| formula | system | theory | total spin-up minus spin-down population of the Co atoms [electrons] | total spin-up minus spin-down population of the Hf atoms [electrons] | total spin-up minus spin-down population of the O atoms [electrons] |
|---|---|---|---|---|---|
| monoclinic HfO2 | cobalt on the hafnium site, -2 charge state, S = 3/2, symmetry close to C1 | HSE06 | 2.77 | 0.01 | 0.22 |